SnSiO4 in Pmma; rigid-ion Morse (force field); volume 22 Å³/atom